First-principles data

| Crystal | Space group | Method | Remark | Calculated smallest direct gap [eV] |
|---|---|---|---|---|
| cubic antiperovskite Ba3NSb | Pm-3m | r2SCAN meta-GGA | doubtful: the gap is so narrow that the bands may be crossed or inverted | 0.093 |